Calculations on the band of the O-H stretch of OH bonded to Hf (one mode per cell) at the reacting site after the step Hf-O-H* + GaMe3 → Hf-O-GaMe2* + CH4 (earlier: HfCl4 binds at O-H and loses Cl as HCl, then H2O replaces the grafted group's Cl with OH, releasing HCl (three times)) on α-cristobalite SiO₂(101) surface with 4.9 single silanol groups per nm² (1.6 nm² per periodic cell) with rev-vdW-DF2 (remark: such values missed their lab check in r2SCAN+rVV10; the product may have lower forms) yield a harmonic frequency ω of 3730 cm-1.
With r2SCAN, we obtain for the Sc_Hf–N_O center in hafnium oxide (HfO₂) (Pca2₁) (charge +1, at a 3-fold site of O, C1 symmetry, local vibrational mode: the only one, mainly a stretch of O-N) (remark: its lab check passed, but had no case like this) a harmonic frequency ω of 945 cm-1, a harmonic wavenumber after ¹⁴N → ¹⁵N isotopic substitution at the defect N atom of 928 cm-1 and a harmonic vibrational frequency with ¹⁸O substituted for ¹⁶O at an O site 1.41 Å from the defect N atom of 921 cm-1.
Calculations on the band of the scissor of NH2 bonded to Ru and Si (one mode per cell) at the reacting site after the step Ru(dmbd)(CO)3 → Ru(dmbd)(CO)2* + CO (dmbd = 2,3-dimethylbutadiene) on β-Si3N4(0001) with 6.0 NH2 and 6.0 NH per nm² (1.5 nm² cell) with PBEsol (remark: such values missed their lab check in r2SCAN+rVV10; the product may have lower forms) yield a harmonic frequency ω of 1523 cm-1.
Calculations on the band of the umbrella of CH3 bonded to Sn (3 modes per cell) at the reacting site before the step O-SnMe3* + H2O → O-SnMe2(OH)* + CH4 (earlier: SnMe4 binds at O-H and loses Me as CH4) on OH-terminated amorphous InGaZnO₄ (6.9 OH nm⁻²) (1.2 nm² per periodic cell) with r²SCAN+rVV10 (remark: such values missed their lab check in r2SCAN+rVV10; one small patch, and a learned potential made the glass) yield an intensity-weighted mean harmonic frequency of 1191 cm-1 and a harmonic frequency of the deuterated isotopologue (D replacing H) of 923 cm-1.
With RPBE at r²SCAN's lattice, we obtain for S on N's site next to a vacancy of Ga in wurtzite GaN (P63mc) (charge -2, Cs symmetry, local vibrational mode: the 3rd highest of 4, in a phonon gap) (remark: its lab check passed, but had no case like this) a harmonic frequency ω of 385 cm-1.
Calculations on the band of the antisymmetric C-H stretch of CH3 bonded to C (mixed with the symmetric C-H stretch of CH2 bonded to C and Ir; 2 modes per cell) at the reacting site before the step Et* + H* → C2H6 (earlier: C2H6 dissociates at a bond to H) on clean Ir(111) surface (1.0 nm² per periodic cell) with rev-vdW-DF2 (remark: such values missed their lab check in r2SCAN+rVV10) yield an intensity-weighted mean harmonic frequency of 2944 cm-1.
Calculations on the band of the Ge-H stretch of GeH bonded to three Ge (one mode per cell) at the reacting site after the step AsH3(g) → AsH2* + H* (at the two atoms of one dimer (bare Ge and bare Ge)) on clean Si(001)-2×1, with its top two layers of Ge (2.4 nm² per periodic cell) with PBEsol (remark: the product may have lower forms) yield a harmonic frequency ω of 2003 cm-1.
With r²SCAN+rVV10, we obtain for the band of the Si-O stretch of O bonded to Hf and Si (one mode per cell) at the reacting site after the step O-H* + Hf(NMe2)4 → O-Hf(NMe2)3* + HNMe2 on 4H-SiC(0001) surface with each topmost Si atom terminated by one OH group (1.0 nm² per periodic cell) (remark: an idealized termination; the product may have lower forms) a harmonic frequency ω of 998 cm-1 and a harmonic frequency of the deuterated isotopologue (D replacing H) of 1001 cm-1.
With r²SCAN+rVV10, we obtain for the band of the umbrella of CH3 bonded to Si (one mode per cell) at the reacting site after the step SiHMe3 → SiMe3* + H* on bare Mo(110) (1.1 nm² cell) (remark: such values missed their lab check in r2SCAN+rVV10; the product may have lower forms) a harmonic frequency ω of 1245 cm-1 and a harmonic frequency of the deuterated isotopologue (D replacing H) of 972 cm-1.
Calculations on the N_O–Al_Y center in cubic O₃Y₂ (charge +2, C1 symmetry, local vibrational mode: the 3rd highest of 5, shared by the defect's Al and N) with HSE06 at r²SCAN's lattice (remark: its lab check passed, but had no case like this) yield a harmonic frequency ω of 685 cm-1.